the reactant complex of the gas-phase protolysis HfF4 + PH3 → Hf(PH2)F3 + HF, singlet | ωB97X-D3(BJ) | Hf–F distance (bond broken in the reaction): 1.92 angstrom | Hf-F Mayer bond order (bond broken by the reaction): 0.93 | H–P distance (bond broken in the reaction): 1.41 angstrom | H-P Mayer bond order (bond broken by the reaction): 0.97 | Hf-P bond distance (bond that forms during the reaction): 2.87 angstrom | Hf-P Mayer bond order (bond formed by the reaction): 0.32